{"formula": "clean Pt(111) compared with amorphous SiO2 with an OH density of 4.1 nm⁻²", "case": "initial uptake of MoCl5 with no inhibitor, p_precursor = 10 Pa", "xc": "transition-state theory on optB88-vdW//r2SCAN+rVV10 (no better than guessing on published processes)", "remark": "r2SCAN+rVV10 missed its lab check on sticking probabilities; first steps on ideal surfaces, not a film's selectivity; one patch of a glass that a learned potential made; the slab has a lower form; this approach missed its lab check on selectivity; uptake on Pt(111) may be too high; uptake on SiO2 may be too low", "log10(R_Pt(111)/R_SiO2) for uptake at 250 °C": 0.0, "log10(R_Pt(111)/R_SiO2) for uptake at 400 °C": 0.2}